First-principles data

LaSc$_3$N$_2$O$_3$ (No. 8)
functional: DFT (PBEsol)
remark: doubtful
hole mass (harmonic mean over directions): 1.028 m_e

ordered Cs1.5Rb0.5KSb (#156)
functional: DFT (LDA)
remark: doubtful: the gap is so narrow that the bands may be inverted
hole mass (harmonic mean over directions): 1.099 m_e

Cs5AuAsP (R3m)
functional: mBJ
hole mass (harmonic mean over directions): 0.941 m_e

zircon-type ScAsO4 (I41/amd)
functional: DFT (r2SCAN)
hole mass (harmonic mean over directions): 2.600 m_e
shear modulus (Hill average): 77.34 GPa
Young's modulus (Hill average): 200.3 GPa
elastic constant C11: 272.8 GPa
elastic constant C12: 60.37 GPa
elastic constant C13: 116.7 GPa

Li$_2$CaMgBr$_6$ (No. 146)
functional: DFT (r2SCAN)
hole mass (harmonic mean over directions): 1.017 m_e

AgCu2PSe4 (I-42m)
functional: MS0
hole mass (harmonic mean over directions): 0.239 m_e

TaIrZn$_2$ (No. 216)
functional: MGGAC
remark: doubtful: the gap is so narrow that the bands may be inverted
hole mass (harmonic mean over directions): 0.544 m_e

Ge5Si (P21)
functional: DFT (PBEsol)
hole mass (harmonic mean over directions): 0.235 m_e
shear modulus (Hill average): 49.80 GPa
Young's modulus (Hill average): 118.3 GPa
Poisson's ratio (Hill average): 0.188
Vickers hardness (empirical estimate): 7.520 GPa

Ba4Sn3GeO12 (P1)
functional: DFT (r2SCAN)
hole mass (harmonic mean over directions): 4.431 m_e

SbGaS$_2$Te (No. 9)
functional: DFT (PBEsol)
hole mass (harmonic mean over directions): 0.364 m_e
shear modulus (Hill average): 10.35 GPa
Young's modulus (Hill average): 25.63 GPa
Poisson's ratio (Hill average): 0.238
longitudinal speed of sound in a polycrystal: 2.546 km/s

LuO$_2$ (No. 12)
functional: DFT (PBEsol)
hole mass (harmonic mean over directions): 2.082 m_e

Tl$_2$HfSe$_3$ (No. 11)
functional: rVV10
hole mass (harmonic mean over directions): 0.322 m_e

Hf$_3$ZrS$_2$Se$_6$ (No. 6), sheet, 1-layer-thick film
functional: TPSS
hole mass (harmonic mean over directions): 0.191 m_e

BaCuO4 (P-1)
functional: PBEsol+U
remark: doubtful
hole mass (harmonic mean over directions): 2.487 m_e

K2ZrCl4Br2 (I4/m)
functional: DFT (r2SCAN)
remark: doubtful
hole mass (harmonic mean over directions): 2.181 m_e

CaO$_4$Cl$_2$ (No. 68), sheet, 2-layer slab
functional: DFT (LDA)
hole mass (harmonic mean over directions): 3.714 m_e

Mg2Sn2GeO8 (C2/m)
functional: r2SCAN+rVV10
hole mass (harmonic mean over directions): 2.791 m_e

Ta$_2$Ir$_2$AlSb (No. 122)
functional: TASK
hole mass (harmonic mean over directions): 0.595 m_e

Ru$_4$SbAs$_3$S$_4$ (No. 1)
functional: DFT (PBEsol)
hole mass (harmonic mean over directions): 1.046 m_e
energy of mixing from RuAsS and RuSbS in the P21 structure: 28.81 meV/atom

SrS$_6$ (No. 15)
functional: OFR2
hole mass (harmonic mean over directions): 0.793 m_e

Rb$_2$PbGe$_2$Se$_4$ (No. 12)
functional: DFT (PBEsol)
remark: doubtful
hole mass (harmonic mean over directions): 0.463 m_e

MgZn$_2$Se$_3$ (No. 119)
functional: PBEsol+D3
hole mass (harmonic mean over directions): 0.307 m_e

Na$_2$CdSiSe$_4$ (No. 82)
functional: OFR2
hole mass (harmonic mean over directions): 1.134 m_e

LaH$_2$I (No. 166)
functional: MGGAC
hole mass (harmonic mean over directions): 1.778 m_e